| Crystal | Case | Functional | Remark | Result |
|---|---|---|---|---|
| amorphous 2:3:1 indium-gallium-zinc oxide | O atom (bonded to 2 In, 1 Ga and 1 Zn at 1.85 to 2.26 Å), defect-free, quenched sample 5 | LAK on r2SCAN geometries | such values missed their lab check; a learned potential made the glass | C_Q(¹⁷O) 3.34 MHz |
| hydroxylated anatase TiO2(001), with 4.7 terminal OH per nm² | reaction O-H* + O-Ti(OMe)3* → (O)2Ti(OMe)2* + MeOH (later ligand exchange; following O-H* + Ti(OMe)4 → O-Ti(OMe)3* + MeOH; the grafted Ti is bonded to one O and one OH of the surface), 1.28 nm² cell | rev-vdW-DF2//r2SCAN+rVV10 | not checked against measurements; may be largely strain | reaction energy ΔE before by-product desorption, products adsorbed 0.66 eV |
| single-layer MoS2 with an amorphous SiO2 overlayer | S atom (bonded to 3 Mo at 2.35 to 2.36 Å; 1.0 Å from the defect's centre; 1.8 Å into the monolayer MoS2 from the interface) at an S vacancy (charge +1; spin moment 1 μB; 1.5 Å into the monolayer MoS2 from the interface) in a stack | PBEsol ΔSCF on HSE06+D3(BJ) geometries | atoms' shifts narrowly missed their lab check; one small model of the interface; includes a wider rearrangement of the stack; atoms move off their sites | S 2p initial-state shift referenced to the same atom without the defect 0.33 eV; final-state contribution to the S 2p core-level shift relative to the same atom without the defect -0.19 eV |
| amorphous HfOF2 | reaction Hf* + F* + SiI4(g) → HfI* + SiFI3(g) at a top Hf atom (originally bonded to 6 F), 1.39 nm² cell | r2SCAN+rVV10 | not checked against measurements; one site of one small amorphous model | ΔE of ligand uptake -0.14 eV |